Substitutional P on the O site in c-In$_{2}$O$_{3}$ was studied in r2SCAN with HSE06 band edges (remark: further charges may be stable), where its (3+/+) CTL above the VBM equals 2.14 eV, its (3+/+) CTL below the CBM equals 0.46 eV, its (+/0) CTL above the VBM equals 2.57 eV and its (+/0) CTL below the CBM equals 0.03 eV. Substitutional Sb on the Mo site in molybdenite (MoS$_{2}$) [P6$_{3}$/mmc, no. 194] was studied in HSE06 (remark: further charges may be stable), where its (0/−) CTL above the VBM equals 0.23 eV and its (0/−) CTL below the CBM equals 1.10 eV. Substitutional W on the Nb site in CsNbB$_{2}$O$_{6}$ [Pmn2$_{1}$, no. 31] was studied in r2SCAN with HSE06 band edges, where its (+/0) CTL above the VBM equals 4.11 eV, its (+/0) CTL below the CBM equals 0.71 eV, its (0/−) CTL above the VBM equals 4.41 eV and its (0/−) CTL below the CBM equals 0.41 eV. A Hf monovacancy in Hf$_{2}$Pd$_{2}$AlSb [I-42d, no. 122] was studied in HSE06 (remark: further charges may be stable), where its (−/2−) CTL above the VBM equals 0.45 eV, its (−/2−) CTL below the CBM equals 0.23 eV, its (2−/3−) CTL above the VBM equals 0.50 eV, its (2−/3−) CTL below the CBM equals 0.19 eV, its (3−/4−) CTL above the VBM equals 0.68 eV and its (3−/4−) CTL below the CBM equals 0.01 eV. Within DD-RSH-CAM, Sb on Al's site in Ga4AlSb5 [R3m] (remark: further charges may be stable) is found to have a (2+/+) CTL above the VBM of 0.31 eV, a (2+/+) CTL below the CBM of 0.77 eV, a (+/0) CTL above the VBM of 0.75 eV and a (+/0) CTL below the CBM of 0.33 eV. Ge on Ga's site in beta-Ga2O3 [C2/m] (site 4i at 0.09 0 0.29) was studied in r2SCAN with HSE06 band edges (remark: further charges may be stable), where its (+/0) CTL above the VBM equals 4.15 eV. Experiment gives Ga2O3 (β, C2/m) a defect level below the conduction band of 30 meV (for Ge, donor, Ga site, temperature-dependent Hall effect). Within PBE0, an Al monovacancy paired with substitutional N on the O site in rhombohedral LaAlO$_{3}$ is found to have a (2+/+) CTL above the VBM of 2.13 eV, a (+/3−) CTL above the VBM of 2.97 eV and a (3−/4−) CTL above the VBM of 3.24 eV. Within HSE06, substitutional N on the Si site in orthorhombic Ca$_{2}$Si is found to have a (+/0) CTL above the VBM of 0.17 eV and a (+/0) CTL below the CBM of 0.53 eV.